L12 TiNi<sub>3</sub> (space group No. 221)
functional: PET-OMat-S (machine-learned potential)
formation energy: -0.47 eV per atom
measured: TiNi3 (P63/mmc): formation enthalpy = -140.3 kJ/mol, or -0.3635 eV/atom

Zn2CdSnO4 (space group Imm2)
functional: SCAN
hole mass (harmonic mean over directions): 0.445 m_e

N (space group No. 194), (0001) in-plane biaxial strain of +2%, no out-of-plane cell relaxation
functional: PET-OMat-S+D3(BJ) (machine-learned potential)
energy relative to the unstrained cell: 0.294 meV/atom
mean in-plane stress, positive in tension: 0.084 GPa

C2 Ga1 Mo3 (space group No. 194)
functional: HSE06 hybrid DFT
density of states within about 0.4 eV of the Fermi level: 0.539 states/eV per atom
shear modulus (Hill average): 126.1 GPa
Young's modulus (Hill average): 322.9 GPa
elastic constant C11: 428.0 GPa
elastic constant C12: 166.0 GPa
elastic constant C13: 160.7 GPa

Ga1 Li1 Te2 (space group No. 140), fixed InGaTe<sub>2</sub> cell
functional: r2SCAN meta-GGA
mean distance to the nearest neighbour: 2.845 Å
mean distance from the Li site to its 10 nearest neighbours: 3.553 Å

Ba1 O2 Zn1 (space group No. 152), (10-10) in-plane biaxial strain of -2.4%, no out-of-plane cell relaxation
functional: HSE06 hybrid DFT
theoretical smallest direct gap: 4.182 eV
energy relative to the unstrained cell: 13.67 meV/atom
mean in-plane stress, positive in tension: -5.402 GPa

Al1 Ga5 N4 P2 (space group No. 146)
functional: revTPSS
remark: doubtful: it includes the strain energy of another functional's geometry
formation energy: -0.36 eV per atom

F6 Ir1 Na2 (space group No. 162), under an applied pressure of 7.5 GPa
functional: r2SCAN meta-GGA
remark: doubtful: the run may have ended in a false, metastable or unconverged electronic or spin state
theoretical band gap: 0.00 eV